Calculated properties

Crystal; Space group; Method; Atomic volume [Å3/atom]
SnHfO3; R3m; GGA-PBEsol; 14.2